Q: What does r²SCAN + SOC give for p-type conduction in As₄HfNi₃PdZr₂ [Pm] (remark: The undoped crystal's own electrons and holes change the coefficient by 10 μV/K or more up to 10²¹ per cm³ at 300 K, up to 10²¹ at 600 K and up to 10²¹ at 900 K, and the second set's often at heavier doping and lower temperature too. Those values, of which some even have their sign reversed, hang on the overlap, and on giving electrons and holes the same relaxation time. r2SCAN can close a real gap. HSE06 gives these bands no gap)?
A: The Seebeck coefficient S at T = 900 K and doping concentration 1e+18 cm⁻³ is -16 μV K⁻¹, the Seebeck coefficient S at T = 900 K and doping concentration 1e+19 cm⁻³ is -15 μV K⁻¹, the Seebeck coefficient S at T = 900 K and doping concentration 1e+20 cm⁻³ is -13 μV K⁻¹ and the Seebeck coefficient S at T = 900 K and doping concentration 1e+21 cm⁻³ is 7 μV K⁻¹.

Q: What does HSE06 + SOC give for p-type conduction in alpha'-O₄SiSr₂?
A: The Seebeck coefficient S at T = 900 K and doping concentration 1e+18 cm⁻³ is 821 μV K⁻¹, the Seebeck coefficient S at T = 900 K and doping concentration 1e+19 cm⁻³ is 623 μV K⁻¹, the Seebeck coefficient S at T = 900 K and doping concentration 1e+20 cm⁻³ is 425 μV K⁻¹ and the Seebeck coefficient S at T = 900 K and doping concentration 1e+21 cm⁻³ is 230 μV K⁻¹.

Q: What does HSE06 + SOC give for holes in CuSc5S8 [F-43m]?
A: The Seebeck coefficient S at T = 900 K and doping concentration 1e+18 cm⁻³ is 781 μV K⁻¹, the Seebeck coefficient S at T = 900 K and doping concentration 1e+19 cm⁻³ is 582 μV K⁻¹, the Seebeck coefficient S at T = 900 K and doping concentration 1e+20 cm⁻³ is 384 μV K⁻¹ and the Seebeck coefficient S at T = 900 K and doping concentration 1e+21 cm⁻³ is 188 μV K⁻¹.

Q: What does HSE06 + SOC give for mobile electrons in S₄Sn₃ [R-3m]?
A: The Seebeck coefficient S at T = 900 K and doping concentration 1e+18 cm⁻³ is 7 μV K⁻¹, the Seebeck coefficient S at T = 900 K and doping concentration 1e+19 cm⁻³ is 7 μV K⁻¹, the Seebeck coefficient S at T = 900 K and doping concentration 1e+20 cm⁻³ is 6 μV K⁻¹ and the Seebeck coefficient S at T = 900 K and doping concentration 1e+21 cm⁻³ is -5 μV K⁻¹.

Task: estimate the r²SCAN + SOC result for p-type conduction in antiperovskite AlCHo₃ (remark: The undoped crystal's own electrons and holes change the coefficient by 10 μV/K or more up to 10²⁰ per cm³ at 300 K, up to 10²¹ at 600 K and up to 10²¹ at 900 K, and the second set's often at heavier doping and lower temperature too. Those values, of which some even have their sign reversed, hang on the overlap, and on giving electrons and holes the same relaxation time. r2SCAN can close a real gap. In the DFT code and without spin-orbit coupling, HSE06 gives these bands no gap).
Answer: Seebeck coefficient S at T = 900 K and doping concentration 1e+18 cm⁻³ -24 μV K⁻¹, Seebeck coefficient S at T = 900 K and doping concentration 1e+19 cm⁻³ -23 μV K⁻¹, Seebeck coefficient S at T = 900 K and doping concentration 1e+20 cm⁻³ -10 μV K⁻¹ and Seebeck coefficient S at T = 900 K and doping concentration 1e+21 cm⁻³ 84 μV K⁻¹

Task: estimate the r²SCAN + SOC result for p-type conduction in fluorite-type BaF₂ (remark: The holes are so heavy that they may hop rather than move in bands, which the calculation assumes).
Answer: Seebeck coefficient S at T = 900 K and doping concentration 1e+18 cm⁻³ 961 μV K⁻¹, Seebeck coefficient S at T = 900 K and doping concentration 1e+19 cm⁻³ 763 μV K⁻¹, Seebeck coefficient S at T = 900 K and doping concentration 1e+20 cm⁻³ 565 μV K⁻¹ and Seebeck coefficient S at T = 900 K and doping concentration 1e+21 cm⁻³ 366 μV K⁻¹

Task: estimate the HSE06 + SOC result for mobile electrons in BeHg₃Te₄ [P-43m].
Answer: Seebeck coefficient S at T = 900 K and doping concentration 1e+18 cm⁻³ -287 μV K⁻¹ and Seebeck coefficient S at T = 900 K and doping concentration 1e+19 cm⁻³ -144 μV K⁻¹

Task: estimate the HSE06 + SOC result for mobile electrons in NTa [I4₁md].
Answer: Seebeck coefficient S at T = 900 K and doping concentration 1e+18 cm⁻³ -249 μV K⁻¹, Seebeck coefficient S at T = 900 K and doping concentration 1e+19 cm⁻³ -498 μV K⁻¹, Seebeck coefficient S at T = 900 K and doping concentration 1e+20 cm⁻³ -317 μV K⁻¹ and Seebeck coefficient S at T = 900 K and doping concentration 1e+21 cm⁻³ -161 μV K⁻¹

Q: What does r²SCAN + SOC give for electrons in SrHfV2O8 [C2/m]?
A: The Seebeck coefficient S at T = 900 K and doping concentration 1e+18 cm⁻³ is -688 μV K⁻¹, the Seebeck coefficient S at T = 900 K and doping concentration 1e+19 cm⁻³ is -490 μV K⁻¹, the Seebeck coefficient S at T = 900 K and doping concentration 1e+20 cm⁻³ is -294 μV K⁻¹ and the Seebeck coefficient S at T = 900 K and doping concentration 1e+21 cm⁻³ is -114 μV K⁻¹.

Q: What does HSE06 + SOC give for electrons in L12 YAl3 [Pm-3m]?
A: The Seebeck coefficient S at T = 900 K and doping concentration 1e+18 cm⁻³ is 0 μV K⁻¹, the Seebeck coefficient S at T = 900 K and doping concentration 1e+19 cm⁻³ is 0 μV K⁻¹, the Seebeck coefficient S at T = 900 K and doping concentration 1e+20 cm⁻³ is 0 μV K⁻¹ and the Seebeck coefficient S at T = 900 K and doping concentration 1e+21 cm⁻³ is 0 μV K⁻¹.

Task: estimate the r²SCAN + SOC result for holes in GaPO3S [P1].
Answer: Seebeck coefficient S at T = 900 K and doping concentration 1e+18 cm⁻³ 812 μV K⁻¹, Seebeck coefficient S at T = 900 K and doping concentration 1e+19 cm⁻³ 614 μV K⁻¹, Seebeck coefficient S at T = 900 K and doping concentration 1e+20 cm⁻³ 415 μV K⁻¹ and Seebeck coefficient S at T = 900 K and doping concentration 1e+21 cm⁻³ 216 μV K⁻¹

Q: What does r²SCAN + SOC give for electrons in α-BeH2 [Ibam]?
A: The Seebeck coefficient S at T = 900 K and doping concentration 1e+18 cm⁻³ is -624 μV K⁻¹, the Seebeck coefficient S at T = 900 K and doping concentration 1e+19 cm⁻³ is -427 μV K⁻¹, the Seebeck coefficient S at T = 900 K and doping concentration 1e+20 cm⁻³ is -240 μV K⁻¹ and the Seebeck coefficient S at T = 900 K and doping concentration 1e+21 cm⁻³ is -117 μV K⁻¹.